At the DFT-LDA level, a nanosheet of hexagonal InS (P6$_{3}$/mmc) (2 layers) shows a cleavage energy of 0.18 J/m2.

At the PBE+D3(BJ) level, a sheet of HfSSe (P21/m) (1 layer) shows a cleavage energy of 0.39 J/m2.